First-principles data

C:H glass (91 at.% C and 9 at.% H, density 3.464 g/cm³) was studied in r²SCAN+rVV10 (remark: a learned potential made the glass), where its Young's modulus equals 980.042 GPa, its mean coordination equals 3.898, its mean bond length equals 1.502 Å, its formation energy equals 0.581 eV/atom and its pressure equals 43.599 GPa.

Within r²SCAN+rVV10, C:H glass (53 at.% C and 47 at.% H, density 2.086 g/cm³) (remark: a learned potential made the glass) is found to have a Young's modulus of 223.401 GPa, a mean coordination of 3.671, a mean bond length of 1.501 Å, a formation energy of 0.133 eV/atom and a pressure of 16.450 GPa.

C:H glass (81 at.% C and 19 at.% H, density 2.819 g/cm³) was studied in r²SCAN+rVV10 (remark: a learned potential made the glass), where its Young's modulus equals 553.199 GPa, its mean coordination equals 3.627, its mean bond length equals 1.504 Å, its formation energy equals 0.430 eV/atom and its pressure equals 18.280 GPa.

SiN:H glass (42 at.% Si, 39 at.% N and 19 at.% H, density 2.081 g/cm³) was studied in r²SCAN+rVV10 (remark: a learned potential made the glass), where its Young's modulus equals 101.419 GPa, its mean bond length equals 1.824 Å, its formation energy equals -0.657 eV/atom and its pressure equals -2.731 GPa.

Within r²SCAN+rVV10, SiC$_{2.03}$ glass (density 2.208 g/cm³) (remark: a learned potential made the glass) is found to have a Young's modulus of 164.236 GPa, a mean bond length of 1.792 Å, a formation energy of 0.538 eV/atom and a pressure of -3.918 GPa.

SiCN:H glass (55 at.% Si, 12 at.% C, 28 at.% N and 5 at.% H, density 2.424 g/cm³) was studied in r²SCAN+rVV10 (remark: a learned potential made the glass), where its Young's modulus equals 158.201 GPa, its mean bond length equals 1.949 Å, its formation energy equals -0.332 eV/atom and its pressure equals -4.363 GPa.

SiB$_{0.562}$ glass (density 2.189 g/cm³) was studied in r²SCAN+rVV10 (remark: a learned potential made the glass), where its Young's modulus equals 127.999 GPa, its mean coordination equals 4.480, its mean bond length equals 2.134 Å, its formation energy equals 0.322 eV/atom and its pressure equals -4.202 GPa.

SiN:H glass (52 at.% Si, 20 at.% N and 28 at.% H, density 2.289 g/cm³) was studied in r²SCAN+rVV10 (remark: a learned potential made the glass), where its Young's modulus equals 105.021 GPa, its mean bond length equals 2.043 Å, its formation energy equals -0.241 eV/atom and its pressure equals 2.746 GPa.

C:H glass (52 at.% C and 48 at.% H, density 1.579 g/cm³) was studied in r²SCAN+rVV10 (remark: a learned potential made the glass), where its Young's modulus equals 55.538 GPa, its mean coordination equals 3.391, its mean bond length equals 1.470 Å, its formation energy equals 0.067 eV/atom and its pressure equals 4.200 GPa.

Within r²SCAN+rVV10, amorphous Si68H18N14 at 2.015 g/cm³ (remark: a learned potential made the glass) is found to have a Young's modulus of 85.899 GPa, a mean coordination of 3.791, a mean bond length of 2.214 Å, a formation energy of -0.033 eV/atom and a pressure of -2.652 GPa.

Within r²SCAN+rVV10, SiC:H glass (55 at.% Si, 35 at.% C and 10 at.% H, density 2.130 g/cm³) (remark: a learned potential made the glass) is found to have a Young's modulus of 122.299 GPa, a mean bond length of 2.003 Å, a formation energy of 0.263 eV/atom and a pressure of -3.929 GPa.

Within r²SCAN+rVV10, SiBN:H glass (13 at.% Si, 62 at.% B, 14 at.% N and 11 at.% H, density 2.615 g/cm³) (remark: a learned potential made the glass) is found to have a Young's modulus of 308.429 GPa, a mean coordination of 5.078, a mean bond length of 1.787 Å, a formation energy of -0.038 eV/atom and a pressure of 6.919 GPa.